Calculated properties

With DFT-r2SCAN, we obtain for BaMnBiAs in I4/mmm a ρ_calc of 6.76 g/cm^3, an energy relative to the most stable decomposition products of 43 meV/atom, an E_coh of 3.48 eV per atom and a density of states at the Fermi level of 0.06 per eV per atom.
With r2SCAN+U, we obtain for Sr₃Co₂O₇ in No. 139 a ρ_calc of 5.52 g/cm^3, an energy relative to the most stable decomposition products of 45 meV/atom and a density of states at the Fermi level of 0.08 per eV per atom.